Calculated properties

an O vacancy with added NH near the interface of amorphous HfO2 on amorphous In3GaZn2O8, 0.5 Å into the amorphous In3GaZn2O8 from interface 1 by TASK (remark: one site in one model; one charge is only metastable; the glass itself may hold the carrier; the passivant doesn't stay bonded at the defect; the same calculation in HSE06 missed its lab check) -> +1/0 trap level above the valence band edge of amorphous In₃GaZn₂O₈ -0.72 eV
aluminum on the indium site near the interface of a-Al₂O₃ on a-In₃GaZn₂O₈, 2.3 Å into the amorphous In3GaZn2O8 from interface 1 by DFT (r2SCAN) (remark: one site in one model; a metastable level in HSE06; the glass itself may hold the carrier; the same calculation in HSE06 missed its lab check) -> +2/+1 trap level above the valence band edge of amorphous In₃GaZn₂O₈ 0.00 eV, +1/0 trap level above the valence band edge of amorphous In₃GaZn₂O₈ 0.14 eV